Simulation summary

Q: What does one-shot HSE06 on r2SCAN+rVV10 orbitals and geometries give for a freestanding (011)-oriented Hf0.5Zr0.5O2 thin film 8 cation layers thick, cut from the ferroelectric orthorhombic Pca2_1 phase (spontaneous polarization along c, Hf/Zr/Hf/Zr plane sequence, top and bottom surfaces each with 1 H2O added per 37 Å²) (remark: not checked against measurements; it may have no barrier to the lower form; sensitive to the arrangement of H; only metastable; the k-mesh can miss a band edge)?
A: The ionisation energy (polarization's positive face) is 6.10 eV, the ionisation energy (polarization's negative face) is 8.10 eV, the electron affinity (polarization's positive face) is 1.59 eV, the electron affinity (polarization's negative face) is 3.60 eV and the calculated band gap (counting any surface states) is 4.50 eV.

Q: What does PBEsol give for polar Pca2₁ ZrO2 containing Ca on 3.12% of cation sites together with compensating O-site vacancies on 1.56% of O sites ((001) film, 0% biaxial strain, Zr31CaO63 SQS cell, homogeneous polarization switching with polar and spacer layers interchanged) (remark: not checked against measurements)?
A: The switching barrier is 41.7 meV per formula unit, the energy of the reversed state relative to the start, with the dopants left in place is 18.3 meV per formula unit and the spontaneous polarization (half the charge switched along c) is 49.8 μC/cm².

Task: estimate the ωB97M-V//ωB97X-D3(BJ) result for the gas-phase dissociative ionization e⁻ + GaMe(CF3) → GaMe⁺ + CF3 + 2 e⁻ (remark: not checked against measurements).
Answer: thermochemical threshold energy at 0 K 9.26 eV

Task: estimate the HSE06-D3(BJ)//r2SCAN+rVV10 result for the reaction SiH4(g) → SiH3* + H* (dissociative adsorption) at two bonded surface atoms (bare Ge and bare Ge) on H-terminated Ge(110) except at the reaction site (slab model with a 1.36 nm² lateral cell) (remark: r2SCAN+rVV10 missed its lab check on barriers).
Answer: activation barrier (from the adsorbed state) 0.79 eV, transition-state energy (relative to the separated reactants) 0.36 eV, reverse barrier 2.11 eV and overall barrier (largest rise from any state to a later one) 0.79 eV

Q: What does LAK + Landauer transport give for N at the interface of a Σ7 (0001) twist bicrystal of hcp Ru (interstitial site, solute coverage 2.26 atoms/nm²) (remark: the same calculation in r2SCAN missed its lab check on pure metals' clean boundaries; the solute changed the boundary's structure; may not be converged)?
A: The specific resistance added to the clean boundary's is -0.047 fΩ m², the specific resistance is 0.586 fΩ m², the mean electron reflection probability is 49.8 % and the Landauer conductance per area is 0.8501 ×10¹⁵ S/m².

Q: What does r2SCAN+rVV10 give for Nb grown pseudomorphically on Mo(100) (θ = 2 ML) (remark: the slab's magnetism may be an artefact)?
A: The work function is 4.08 eV, the shortest distance from the first layer to substrate Mo is 2.75 Å, the Bader charge per atom of the first layer is 0.36 e, the magnitude of the top layer's Hirshfeld spin moment per atom is 0.23 μB and the top layer's d-band centre relative to the Fermi level is 0.57 eV.

Q: What does PBE0-D3(BJ) give for gaseous LaCl2?
A: The dipole moment is 4.86 D, the HOMO energy is -4.35 eV, the calculated HOMO-LUMO gap is 2.19 eV, the zero-point energy is 4.2 kJ/mol, the standard entropy at 298 K is 317 J/(mol K) and the harmonic wavenumber of the strongest infrared band is 323 cm-1.

Task: estimate the r2SCAN + Boltzmann transport with a constant mean free path result for ZrIr3B4 (space group P63/m) (r2SCAN structure) (remark: this method missed its lab check; so anisotropic that a polycrystal's value can lie far from the mean).
Answer: ordinary weak-field Hall coefficient at 295 K (negative if electron-like) (field along a) -5.08 ×10⁻¹⁰ m³/C, ordinary weak-field Hall coefficient at 295 K (negative if electron-like) (field along c) 2.67 ×10⁻¹⁰ m³/C and ordinary weak-field Hall coefficient at 295 K (negative if electron-like) (averaged over directions) -2.50 ×10⁻¹⁰ m³/C

Q: What does PBE0-D3(BJ)//ωB97X-D3(BJ) give for gaseous SiMe2(iPr) (name: isopropyldimethylsilicon) (remark: not checked against measurements)?
A: The vertical ionization energy is 7.13 eV, the adiabatic ionization energy is 6.12 eV, the vertical electron affinity is 0.20 eV and the anion vertical detachment energy is 1.36 eV.

Q: What does HSE06 on r2SCAN geometries give for an additional In atom in F-doped silica glass (SiOF) with 7% F (lowest-energy site per supercell, averaged over supercells) (remark: not checked against measurements; the glass is a bond-switching model)?
A: The transition level above valence band (+3/+1) is 0.53 eV and the transition level above valence band (+1/0) is 6.12 eV.

Task: estimate the r2SCAN on r2SCAN+rVV10 geometries result for one Ar atom in amorphous BN with sp² bonding (guest in the most stable position of one cell, its centre 2.79 Å from the nearest atom of the empty glass, nearest guest–host pair Ar–N at 2.97 Å) (remark: not checked against measurements; the glass is a bond-switching model).
Answer: solution energy (from the free gas, negative if bound) 0.35 eV

Q: What does r2SCAN give for interstitial C near the interface of SiO2 on the polar faces of 4H-SiC (1.0 Å into the amorphous SiO2 from interface 1, the Si face, (0001), of 4H-SiC against SiO2, bonded to 1 H + 1 O + 1 Si at charge +2, bonded to 1 O + 3 Si at charge -2) (remark: one site in one model; one charge is only metastable; includes a wider rearrangement of the stack; the defect moves or rebonds away from this site; the same calculation in HSE06 missed its lab check)?
A: The transition level above valence band of 4H-SiC (0/-1) is 3.69 eV.

Q: What does DD-r2SCAN give for B at the Si position (B_Si) in α-quartz SiO2 (lowest-energy configuration for each charge state) (remark: not checked against measurements)?
A: The lowest principal value of the elastic dipole (positive if it expands the crystal) (charge -1, Fermi level at the valence band top) is -4.4 eV, the middle principal value of the elastic dipole (positive if it expands the crystal) (charge -1, Fermi level at the valence band top) is -4.2 eV and the highest principal value of the elastic dipole (positive if it expands the crystal) (charge -1, Fermi level at the valence band top) is -1.1 eV.

Task: estimate the rev-vdW-DF2 result for an ordered monolayer of the thiol C12H10S (R-SH → RS* + H*, R = biphenyl-4-yl, H* on a surface anion) on bare m-HfO2(001) surface (2.53 molecules/nm², 2 per cell) (remark: this kind of calculation missed its lab check; such tilts were far too large; includes a rearrangement of the surface).
Answer: mean tilt of the tails from the surface normal 60 degrees

Task: estimate the transition-state theory with Eckart tunneling on PW6B95-D3(BJ)//ωB97X-D3(BJ) result for the gas-phase ligand exchange TiCpCl3 + Si2H6 → TiHCpCl2 + SiH3SiH2Cl (remark: not checked against measurements).
Answer: log10 of the rate constant in cm³ molecule⁻¹ s⁻¹ (100 °C, high-pressure limit) -29.7, log10 of the rate constant in cm³ molecule⁻¹ s⁻¹ (200 °C, high-pressure limit) -26.7, log10 of the rate constant in cm³ molecule⁻¹ s⁻¹ (300 °C, high-pressure limit) -24.8 and log10 of the rate constant in cm³ molecule⁻¹ s⁻¹ (400 °C, high-pressure limit) -23.4

Q: What does HSE06 give for a N–Sn defect pair (N_O–Sn_Ga) in InGaZnO4 (space group P2/m) (ordered cation distribution, stable (not metastable) configuration for each charge state) (remark: the supercell may bias an open shell's anisotropy; not checked against measurements)?
A: The change in formation energy at a hydrostatic volume change of -1.5% (charge +1, Fermi level at the valence band top) is 193 meV, the change in formation energy at a hydrostatic volume change of +1.5% (charge +1, Fermi level at the valence band top) is -187 meV, the change in formation energy at -2% biaxial strain in the (001) plane (charge +1, Fermi level at the valence band top) is -2 meV, the change in formation energy at +2% biaxial strain in the (001) plane (charge +1, Fermi level at the valence band top) is 56 meV, the change in formation energy at -1% strain under uniaxial stress along [100] (charge +1, Fermi level at the valence band top) is 1 meV and the change in formation energy at +1% strain under uniaxial stress along [100] (charge +1, Fermi level at the valence band top) is 0 meV.

Q: What does HSE06-D3(BJ)//r2SCAN+rVV10 give for the reaction Cl* + H* → HCl(g) (recombinative desorption) at neighbouring atoms of two dimers in one row (Ge-Cl and Ge-H) on otherwise H-passivated Ge(001)-(2×1) surface with the first atom dimerized with a single Sb atom (no H on Sb, 2.56 nm² surface cell) (remark: not checked against measurements)?
A: The reaction energy (to the separated products) is 2.31 eV.

Q: What does ωB97M(2)//PBE0-D3(BJ) give for the gas-phase reaction CdEt2 → CdEt + Et (remark: the same calculation in ωB97M-V missed its lab check)?
A: The bond dissociation enthalpy at 298 K is 233.4 kJ/mol.

Q: What does ωB97M-V//r2SCAN+rVV10 give for the reaction Al* + 3 F* + 2 HCOOH(g) → Al vacancy + AlF(HCOO)2(g) + 2 HF(g) at a top Al atom (originally bonded to 4 F and 2 O) on non-crystalline AlOF (with surface reconstruction, 1.39 nm² surface cell) (remark: r2SCAN+rVV10 missed its lab check on which materials etch; one site of one small amorphous model)?
A: The overall reaction energy per atom removed is 5.18 eV.

Task: estimate the B3LYP-D4/C-PCM result for the intermediate in the aqueous oxidation of the Ge-Si bond of GeH2(SiH3)-SiH3 (a cluster model of SiGe) by HO2⁻ (6 further explicit waters, etchant at 1 mol/L, multistep oxidation; at this point: with the bond whole).
Answer: Ge-Si distance (bond to the leaving group) 2.559 Å

Q: What does B2GP-PLYP-D3(BJ)//ωB97X-D3(BJ) give for the gas-phase ion-pair formation e⁻ + AlCl(NMe3) → AlCl⁻ + NMe3⁺ + e⁻ (remark: not checked against measurements)?
A: The thermochemical threshold energy at 0 K is 8.25 eV.

Q: What does transition-state theory on HSE06-D3(BJ)//r2SCAN+rVV10 give for MoO2Cl2 adsorbed on a full inhibitor layer of ethanol (bound by EtOH + OH* → C2H5O* + H2O; 4.5 per nm²), less one molecule per cell, on hydroxylated monoclinic ZrO2(-111), with 4.5 bridging OH per nm² (1.33 nm² cell) (remark: not checked against measurements; with estimated vibrations)?
A: The Arrhenius activation energy of molecular desorption (400 °C) is 2.26 eV, the log10 of the rate constant of molecular desorption in s⁻¹ (250 °C) is -3.2, the log10 of the rate constant of molecular desorption in s⁻¹ (400 °C) is 1.7 and the log10 of the rate constant of molecular desorption in s⁻¹ (550 °C) is 4.8.

Q: What does PBEsol give for the band of the Al-O stretch of OH bonded to two Al (mixed with the motion of the slab's own bonds; one mode per cell) at the reacting site after the step O-HfCl3* + H2O → O-HfCl2(OH)* + HCl (earlier: HfCl4 binds at O-H and loses Cl as HCl) on hydroxylated α-Al2O3(0001), with 15.3 bridging OH per nm² (1.4 nm² cell) (remark: such values missed their lab check in r2SCAN+rVV10; the product may have lower forms; less sure, as it couples to atoms that were held)?
A: The harmonic wavenumber is 692 cm-1.

Task: estimate the r2SCAN+rVV10 result for the removal of one surface atom as AlF3(g) on AlN(0001) surface precovered with 3/4 ML NH2 and 1/4 ML NH3 atop Al, with 8.0 HF per nm² then adsorbed (periodic surface cell, 1.00 nm² in area) (remark: not checked against measurements; an upper bound; the polar slab has an unscreened field).
Answer: removal energy (at the easiest site found, with any ligands taken from the surface) 7.36 eV

Task: estimate the r2SCAN result for an O atom (neighbours In at 2.03 Å (which has 5 O), In at 2.08 Å (6 O), In at 2.13 Å (6 O); H at 2.20 Å; 2.2 Å from the defect) at interstitial H (charge 0; as H on metal; nearest metals In at 2.0 Å, In at 2.1 Å, Zn at 3.1 Å, In at 3.2 Å and In at 3.5 Å) in non-crystalline In-Zn oxide of metal composition In:Zn = 5:1 (remark: a learned potential made the glass; the structure isn't a minimum in HSE06; this form is never the stable one in HSE06).
Answer: net s spin on the atom (in its PAW sphere) 0.006 electrons and net p spin on the atom (in its PAW sphere) 0.172 electrons

Q: What does transition-state theory on rev-vdW-DF2//r2SCAN+rVV10 give for the reaction Ru(EtCp)2 → C14H17Ru* + H* (by C-H scission; Ru(EtCp)2 = bis(ethylcyclopentadienyl)ruthenium) at a full inhibitor layer of butanethiol (bound by BuSH + OH* → C4H9S* + H2O; 5.7 per nm²), less one molecule per cell, on wurtzite CoO(0001) with 5.7 bridging OH per nm² (a model of cobalt's native oxide) (1.40 nm² cell, gas at 10 Pa) (remark: not checked against measurements; from a constrained structure, not a true saddle; the final products' energy is unknown; this method nearly closes the oxide's gap; with estimated vibrations)?
A: The log10 of the net rate per site in s⁻¹, ignoring competing reactions (150 °C) is -34.0, the log10 of the net rate per site in s⁻¹, ignoring competing reactions (250 °C) is -27.8 and the log10 of the net rate per site in s⁻¹, ignoring competing reactions (350 °C) is -23.5.

Task: estimate the r2SCAN+rVV10 result for brookite TiO2 with 2 Dy for Ti and 1 O vacancy in 16 formula units (lowest arrangement found, stress-free) (remark: this method missed its lab check; the rutile cell is partly reconstructed; the rutile cell can't hold a distortion that may lower it; the brookite cell is partly reconstructed; these methods wrongly put other TiO2 phases below rutile; the brookite cell's phonons weren't tested).
Answer: energy relative to the rutile phase -25.7 meV per formula unit

Task: estimate the HSE06 result for interstitial H near the interface of Si3N4 on the polar faces of GaN (2.5 Å into the amorphous Si3N4 from interface 2, the N face, (000-1), of GaN against Si3N4, bonded to 1 N at charge +1, bonded to 1 Si at charge -1) (remark: one site in one model; one charge is only metastable; its depth differs with its charge; this method missed its lab check).
Answer: transition level above valence band of GaN (+1/-1) 3.30 eV, transition level below conduction band of GaN (+1/-1) -0.09 eV, transition level above valence band of amorphous Si3N4 (+1/-1) 2.95 eV and transition level below conduction band of amorphous Si3N4 (+1/-1) 1.50 eV

Task: estimate the scalar-relativistic r2SCAN result for a free pair of neutral titanium and cobalt atoms (lowest-energy state found, separate α and β spatial orbitals).
Answer: net number of unpaired spins (0.2 Å apart) 5, net number of unpaired spins (0.25 Å apart) 1, net number of unpaired spins (0.3 Å apart) 1, net number of unpaired spins (0.35 Å apart) 1, net number of unpaired spins (0.4 Å apart) 1 and net number of unpaired spins (0.45 Å apart) 3

Task: estimate the PBEsol result for monoclinic (P21/c) Hf0.5Zr0.5O2 with Gd on 12.5% of the cation sites and Nb on 12.5% of the cation sites (stress-free, one quasi-random Hf12Zr12Gd4Nb4O64 cell) (remark: not checked against measurements).
Answer: shortest edge of the pseudocubic cell 5.134 Å, middle edge of the pseudocubic cell 5.227 Å and longest edge of the pseudocubic cell 5.300 Å

Task: estimate the r2SCAN result for fcc Rh asymmetric Σ75 grain boundary (3 -4 0)/(2 -11 10) (52.2°) with interstitial C (141 sites prescreened with a machine-learned potential, this one at rank 73 from the most stable, 0.92 solute atoms per square nanometre) (remark: not checked against measurements).
Answer: segregation energy from its most stable site in bulk Rh (negative if bound) 0.02 eV

Q: What does RPBE give for a single Ru adatom on the Mo(211) surface (remark: the same calculation in r2SCAN+rVV10 missed its lab check on metal adatoms)?
A: The adsorption energy from the free atom (negative if bound) is -5.790 eV.